DFT results

Formula & Symmetry & System & Functional & Result \\
\hline
Si$_{2}$GeC & Cm, no. 8 & [010] axis strained uniaxially by +1% & GGA-PBE & near-Fermi-level density of states (DOS, window half-width ≈ 0.2 eV) 0.144 states/eV per atom \\
Cd$_{3}$Mg$_{4}$O$_{7}$ & Imm2, no. 44 & [010] axis strained by +1%, remaining dimensions unchanged & GGA-PBEsol & calculated energy band gap 1.14 eV \\
Cs2S & P63/mmc & - & B3LYP & calculated minimum direct band gap 3.951 eV \\
Fe$_{2}$PtPd$_{2}$Ni$_{3}$ & Pmm2, no. 25 & - & EAM (force field) & isotropic shear modulus μ (Hill approximation) 52.60 GPa; VRH Young's modulus 142.6 GPa; VRH Poisson's ratio 0.356; polycrystalline longitudinal elastic wave velocity v$_{l}$ 4.507 km s⁻¹; polycrystalline transverse sound velocity 2.133 km s⁻¹; elastic-constant Debye temperature T$_{D}$ 308.0 K \\